Simulation summary

compound & space group & functional & volume [Å³/atom] \\
\hline
magnesium cadmium zinc oxide MgCdZnO$_{3}$ & P3m1 & revPBE+D3 & 14 \\